Calculated properties

monoclinic HfO2, carbon-calcium pair (C(O)–Ca(Hf)), charge +2, on the O site with 3 Hf at 2.04 to 2.14 Å, atom: O with 1 C at 1.30 Å, 1 Ca at 2.35 Å and 2 Hf at 2.40 to 2.72 Å, 1.3 Å from the defect by PBEsol ΔSCF on r²SCAN geometries (remark: such values missed their lab check) -> O 1s XPS chemical shift vs. the equivalent site in the defect-free crystal 2.73 eV, O 1s core-level shift with respect to the site-averaged pristine bulk value 2.49 eV
amorphous Al2O3 film on amorphous SiO2, O atom (bonded to 1 Si at 1.66 Å and 2 Al at 1.79 to 1.93 Å; 3.3 Å from the defect's centre; 0.2 Å into the amorphous Al2O3 from the interface) at an O vacancy with added 2 H (charge 0; 0.8 Å into the amorphous Al2O3 from the interface) in a stack by PBEsol ΔSCF on HSE06 geometries (remark: atoms' shifts narrowly missed their lab check; one small model of the interface) -> O 1s binding energy shift with respect to the same atom without the defect -0.22 eV, O 1s ΔBE, initial-state part (with defect minus without, same atom) -0.13 eV, contribution of final-state screening to the oxygen 1s XPS shift compared with the same atom without the defect -0.09 eV
β-Ga2O3 (C2/m), Te on O's site, charge +2, on the O site with 3 Ga at 1.84 to 1.94 Å, atom: O with 2 Ga at 1.93 to 2.08 Å and 1 Te at 2.04 Å, 2.0 Å from the defect by r²SCAN ΔSCF (remark: such values missed their lab check) -> O 1s XPS chemical shift vs. the equivalent site in the defect-free crystal 1.56 eV, O 1s core-level shift with respect to the site-averaged pristine bulk value 1.33 eV, initial-state O 1s binding-energy shift with respect to the corresponding site in the pristine crystal 2.14 eV, final-state relaxation contribution to the O 1s BE shift from the perfect-lattice value at the same site -0.58 eV
amorphous In-Ga-Zn-O (In:Ga:Zn = 2:1:2), O atom (neighbours Ga at 1.84 Å (which has 4 O), Zn at 1.97 Å (3 O), In at 2.08 Å (4 O); 2.7 Å from the defect) at an O vacancy holding one H (charge +1; as H on metal; the missing O was bonded to 2 In and 1 Zn; nearest metals In at 2.0 Å, Zn at 2.1 Å, In at 2.1 Å, Zn at 2.9 Å and Ga at 3.6 Å) by LAK ΔSCF on r²SCAN geometries (remark: not checked against measurements; a learned potential made the glass; without the cell's charged background, about 0.2 eV higher per unit of positive charge) -> O 1s core-level shift (CLS) from the mean O binding energy in the pristine film 0.32 eV
B1 MgO, boron-gallium pair (B(Mg)–Ga(Mg)), charge +2, atom: O with 1 B at 1.41 Å and 4 Mg at 2.18 to 2.24 Å, 1.4 Å from the defect by PBEsol ΔSCF on r²SCAN geometries (remark: such values missed their lab check) -> change in oxygen 1s binding energy from its perfect-crystal value 2.53 eV
amorphous ternary oxide containing indium and zinc in a mole ratio of 5 to 1, O atom (neighbours In at 2.13 Å (which has 6 O), In at 2.24 Å (5 O), In at 2.25 Å (5 O), In at 2.31 Å (5 O); 2.89 Å from the defect) at an O vacancy holding two H (charge 0; as two H on metals; the missing O was bonded to 3 In; nearest metals In at 2.0 Å, In at 2.1 Å, In at 2.2 Å, In at 3.3 Å and Zn at 3.3 Å) by r²SCAN ΔSCF (remark: not checked against measurements; a learned potential made the glass) -> O 1s core-level shift (CLS) from the mean O binding energy in the pristine film 0.14 eV
hexagonal La2O3 (P-3m1), Al on La's site next to Ge on La's site, charge -3, atom: O with 1 Al at 1.80 Å and 3 La at 2.51 to 2.62 Å, 1.8 Å from the defect by PBEsol ΔSCF on r²SCAN geometries (remark: such values missed their lab check) -> O 1s XPS chemical shift vs. the equivalent site in the defect-free crystal 0.11 eV, O 1s core-level shift with respect to the site-averaged pristine bulk value 0.24 eV
Si(100)-(2×1) with one OH and one H coadsorbed on each dimer in a non-alternating arrangement along the row, O atom (in a molecule with no bond to the surface; bonded to H and C; donating an H bond to O) of intact adsorbed EtCOOH, coverage 0.85 per nm² by HSE06 ΔSCF on r²SCAN+rVV10 geometries (remark: not checked against measurements; the surface is metastable, as it has a lower form; at best metastable, as a reacted form is lower) -> core-level O 1s binding-energy shift (relative to O bonded to H and C in gaseous EtCOOH) -1.94 eV
amorphous ternary oxide containing indium and zinc in a mole ratio of 1 to 3, O atom (neighbours Zn at 1.91 Å (which has 4 O), Zn at 1.93 Å (4 O), Zn at 1.97 Å (4 O), In at 2.27 Å (6 O); 3.56 Å from the defect) at an O vacancy holding one H (charge +1; as H on metal; the missing O was bonded to 1 In and 3 Zn; nearest metals In at 1.8 Å, Zn at 2.1 Å, Zn at 2.2 Å, Zn at 2.2 Å and In at 3.3 Å) by HSE06 ΔSCF on r²SCAN geometries (remark: not checked against measurements; a learned potential made the glass; without the cell's charged background, about 0.2 eV higher per unit of positive charge) -> O 1s core-level shift (CLS) from the mean O binding energy in the pristine film -0.32 eV
amorphous In-Ga oxide (In:Ga = 2:1), O atom (neighbours Ga at 1.88 Å (which has 4 O), In at 2.09 Å (5 O), In at 2.13 Å (5 O); 2.59 Å from the defect) at an O vacancy (charge +2; the missing O was bonded to 4 In; nearest metals In at 2.1 Å, In at 2.2 Å, In at 2.4 Å, In at 2.7 Å and In at 3.2 Å) by r²SCAN ΔSCF (remark: not checked against measurements; a learned potential made the glass; without the cell's charged background, about 0.2 eV higher per unit of positive charge) -> O 1s core-level shift (CLS) from the mean O binding energy in the pristine film 0.34 eV
amorphous HfO2 on amorphous InGaZnO4, O atom (bonded to 3 Ga at 1.88 to 2.00 Å; 2.9 Å from the defect's centre; 4.8 Å into the amorphous InGaZnO4 from the other interface) at an O vacancy (charge 0; 6.5 Å into the amorphous InGaZnO4 from the interface) in a stack by HSE06 ΔSCF (remark: atoms' shifts narrowly missed their lab check; one small model of the interface) -> O 1s binding energy shift with respect to the same atom without the defect -0.39 eV
adsorbate-free Mo(110), O atom (bonded to H and C, and to Mo of the surface) of intact adsorbed 2,2,6,6-tetramethyl-3,5-heptanedione (enol), coverage 0.65 per nm² by r²SCAN ΔSCF on r²SCAN+rVV10 geometries (remark: not checked against measurements) -> core-level O 1s binding-energy shift (relative to O bonded to H and C in gaseous Hthd, after adding the adsorbate-free surface's work function) -0.09 eV, initial-state part of the O 1s shift (relative to O bonded to H and C in gaseous Hthd, after adding the adsorbate-free surface's work function) 2.43 eV, final-state (screening) part of the O 1s shift (relative to O bonded to H and C in gaseous Hthd, after adding the adsorbate-free surface's work function) -2.52 eV
adsorbate-free Cu(111), O atom (bonded to C; O-C 1.17 Å; one of 6 alike) of intact adsorbed Co2(CO)8, coverage 1.14 per nm² by r²SCAN ΔSCF on r²SCAN+rVV10 geometries (remark: not checked against measurements; at best metastable, as a reacted form is lower) -> core-level O 1s binding-energy shift (relative to O bonded to C in gaseous Co2(CO)8, a weighted mean over 7 such atoms, after adding the adsorbate-free surface's work function) -3.23 eV, initial-state part of the O 1s shift (relative to O bonded to C in gaseous Co2(CO)8, a weighted mean over 7 such atoms, after adding the adsorbate-free surface's work function) -0.40 eV, final-state (screening) part of the O 1s shift (relative to O bonded to C in gaseous Co2(CO)8, a weighted mean over 7 such atoms, after adding the adsorbate-free surface's work function) -2.83 eV
InGaZnO4 (amorphous, low density, 5.24 g/cm³), O atom (neighbours Ga at 1.84 Å (which has 4 O), Ga at 1.89 Å (4 O), Zn at 2.01 Å (5 O); 2.53 Å from the defect) at an O vacancy with one H 3.9 Å away (charge -1; as H on metal; the missing O was bonded to 2 In and 1 Ga; the metals nearest to the vacant site are In at 1.6 Å, In at 2.0 Å, In at 2.9 Å, In at 3.5 Å and Ga at 3.5 Å) by HSE06 ΔSCF on r²SCAN geometries (remark: not checked against measurements; a learned potential made the glass; metals trap two of the electrons, and in HSE06 such forms are almost never as stable as charge +1; without the cell's charged background, about 0.2 eV higher per unit of positive charge) -> O 1s core-level shift (CLS) from the mean O binding energy in the pristine film 0.18 eV
HfO2 layer on the (001) surface of silicon, O atom (bonded to 2 Si at 1.64 to 1.74 Å with an angle of 148°; 1.7 Å from the defect's centre; 0.2 Å into the amorphous HfO2 from the interface) at a Si dangling bond (backed by two Si and one O) (charge -1; 0.1 Å into the Si from the interface) in a stack by PBEsol ΔSCF on HSE06 geometries (remark: atoms' shifts narrowly missed their lab check; one small model of the interface) -> O 1s binding energy shift with respect to the same atom without the defect -0.78 eV, O 1s ΔBE, initial-state part (with defect minus without, same atom) -0.57 eV, contribution of final-state screening to the oxygen 1s XPS shift compared with the same atom without the defect -0.21 eV
distorted, bare (100) slab of cubic TaN, O atom (bonded to C and Ti, and to Ta of the surface; one of 4 alike) of intact adsorbed Ti(OiPr)4, coverage 0.65 per nm² by RPBE ΔSCF on r²SCAN+rVV10 geometries (remark: not checked against measurements; the thin slab distorts; the surface is metastable, as it has a lower form; the slab is probably too thin, so it may be 0.4 eV off; the hole is probably overscreened in this small cell) -> core-level O 1s binding-energy shift (relative to O bonded to C and Ti in gaseous Ti(OiPr)4, after adding the adsorbate-free surface's work function) -0.91 eV
amorphous In-Ga-Zn-O (In:Ga:Zn = 2:1:1), O atom (neighbours Ga at 1.98 Å (which has 5 O), In at 2.11 Å (5 O), In at 2.20 Å (6 O), In at 2.32 Å (6 O)), defect-free, quenched sample 8 by r²SCAN ΔSCF (remark: not checked against measurements; a learned potential made the glass) -> O 1s core-level shift (CLS) from the mean O binding energy in the pristine film 0.05 eV
AlN(0001), with three F for every four top Al atoms, O atom (bonded to 2 H, and to Al of the surface; donating 2 H bonds to F) of intact adsorbed H2O, coverage 1.00 per nm² by r²SCAN ΔSCF on r²SCAN+rVV10 geometries (remark: not checked against measurements; the slab has an unscreened polarization field; a bond of the surface opens) -> O 1s XPS peak shift in binding energy, referenced to O with 2 bonded H neighbours in H2O vapour 0.64 eV, initial-state term of ΔE_B(O 1s) relative to O attached to 2 H in H2O gas 2.74 eV, final-state relaxation contribution to the O 1s chemical shift from oxygen bonded to 2 hydrogen atoms in the free H2O molecule -2.10 eV
ZrHfO4 (Pc, no. 7), scandium-hydrogen pair (Sc(Hf)–H(i)), polar orthorhombic phase, Hf and Zr in alternate (001) planes, charge 0, atom: O with 1 H at 0.97 Å, 1 Sc at 2.17 Å, 1 Hf at 2.24 Å and 1 Zr at 2.31 Å, 1.0 Å from the defect by r²SCAN ΔSCF (remark: such values missed their lab check) -> O 1s XPS chemical shift vs. the equivalent site in the defect-free crystal 2.12 eV, O 1s core-level shift with respect to the site-averaged pristine bulk value 1.89 eV, initial-state O 1s binding-energy shift with respect to the corresponding site in the pristine crystal 1.40 eV, final-state relaxation contribution to the O 1s BE shift from the perfect-lattice value at the same site 0.72 eV
amorphous In-Ga-Zn-O (In:Ga:Zn = 1:1:2), O atom (of a hydroxyl; neighbours Zn at 2.04 Å (which has 5 O), Ga at 2.10 Å (5 O), Zn at 2.15 Å (5 O); H at 0.973 Å; 0.97 Å from the defect) at interstitial H (charge -1; as a hydroxyl; nearest metals Zn at 2.5 Å, Ga at 2.5 Å, Zn at 2.6 Å, Ga at 2.7 Å and Zn at 2.8 Å) by r²SCAN ΔSCF (remark: a learned potential made the glass; metals trap two of the electrons, and in HSE06 such forms are almost never as stable as charge +1; includes a lasting rearrangement of the glass; without the cell's charged background, about 0.2 eV higher per unit of positive charge) -> O 1s core-level shift (CLS) from the mean O binding energy in the pristine film 0.61 eV
amorphous In-Ga-Zn-O (In:Ga:Zn = 3:2:1), O atom (neighbours Ga at 1.93 Å (which has 4 O), Ga at 1.99 Å (5 O), Zn at 2.06 Å (4 O), In at 2.29 Å (6 O); 2.32 Å from the defect) at an O vacancy with one H 6.8 Å away (charge +1; as H on metal; the missing O was bonded to 2 In, 1 Ga and 1 Zn; the metals nearest to the vacant site are Zn at 1.9 Å, In at 1.9 Å, Ga at 2.3 Å, In at 2.5 Å and In at 3.4 Å) by LAK ΔSCF on r²SCAN geometries (remark: not checked against measurements; a learned potential made the glass; includes a lasting rearrangement of the glass; without the cell's charged background, about 0.2 eV higher per unit of positive charge) -> O 1s core-level shift (CLS) from the mean O binding energy in the pristine film 0.83 eV
quartz (SiO2) (P3_221, no. 154), zirconium-copper pair (Zr(Si)–Cu(i)), charge +1, atom: O with 1 Si at 1.63 Å, 1 Zr at 2.00 Å and 1 Cu at 2.04 Å, 2.0 Å from the defect by HSE06 ΔSCF on r²SCAN geometries (remark: such values missed their lab check) -> change in oxygen 1s binding energy from its perfect-crystal value 0.53 eV
amorphous In-Ga-Zn-O (In:Ga:Zn = 1:3:6), O atom (neighbours Ga at 1.84 Å (which has 4 O), Zn at 1.87 Å (4 O), Ga at 1.95 Å (3 O); 3.39 Å from the defect) at an O vacancy holding one H (charge -1; as H on metal; the missing O was bonded to 1 Ga and 3 Zn; nearest metals Zn at 1.9 Å, Zn at 2.0 Å, Ga at 2.1 Å, Zn at 2.7 Å and Ga at 2.8 Å) by r²SCAN ΔSCF (remark: not checked against measurements; a learned potential made the glass; metals trap two of the electrons, and in HSE06 such forms are almost never as stable as charge +1; without the cell's charged background, about 0.2 eV higher per unit of positive charge) -> O 1s core-level shift (CLS) from the mean O binding energy in the pristine film -0.11 eV
m-HfO2(001)/a-SiO2 heterostructure, O atom (bonded to 2 Si at 1.63 Å with an angle of 135°; 4.0 Å from the defect's centre; 4.5 Å into the amorphous SiO2 from the other interface) at interstitial H (charge +1; 6.7 Å into the amorphous SiO2 from the interface) in a stack by r²SCAN ΔSCF on HSE06 geometries (remark: atoms' shifts narrowly missed their lab check; one small model of the interface) -> O 1s binding energy shift with respect to the same atom without the defect 0.77 eV